First-principles data

orthorhombic Pd$_{13}$Au$_{3}$ (Amm2), substitutional Ni impurity at the Pd site ($\mathrm{Ni_{Pd}}$) (site 1 of 7), 1 in 26 by r²SCAN -> maximum local spin moment 1.196 μB
PtNiF2 (R-3m), (11-20) surface, 4.2 Å film by HSE12 -> maximum local spin moment 1.799 μB
trigonal ordered InP$_{0.5}$As$_{0.5}$ (P3m1), neutral P vacancy ($\mathrm{V_{P}}$), 36-atom cell by HSE03 -> maximum local spin moment 0.051 μB
monoclinic Hg$_{2}$AsCl$_{2}$ (C2/m), neutral As vacancy ($\mathrm{V_{As}}$) (site 2 of 2), 40-atom cell by r²SCAN+D3(BJ) -> maximum local spin moment 0.085 μB